Calculated properties

Compound & Symmetry & Case & Method & Remark & E$_{vac}$ − E$_{CBM}$ [eV] \\
\hline
In$_{2}$HfSe$_{3}$ & #11 & ultrathin sheet, 1 layer thick & HISS+SOC & - & 3.43 \\
Hf$_{2}$PtSe$_{3}$Te$_{3}$ & #8 & ultrathin sheet, 1 layer thick & HSE06+D3 & doubtful: the cells may differ in a second way, such as a distortion that only some of them made, so their differences needn't come from the stated change & 4.24 \\
CaGe$_{2}$P$_{2}$ & #166 & ultrathin sheet, 1 layer thick & HSE06 & - & 3.60 \\
MgVI$_{4}$ & #10 & ultrathin sheet, 2 monolayers & LDA & - & 3.93 \\
AgAlTe2 & Pmn21 & (010) surface, 8.8 Å film & HSE06 & - & 3.96 \\
(1 1 0) MgZrN$_{2}$ surface & #141 & 4.7 Å thick & PBEsol & - & 3.59 \\
(0 1 0) In$_{2}$Ga$_{2}$As$_{3}$Sb surface & #8 & 10.6 Å thick & HSEsol & - & 4.04 \\
(11$\bar{2}$0) InGa$_{4}$P$_{4}$As surface & #160 & 3.9 Å thick & r²SCAN & - & 3.61 \\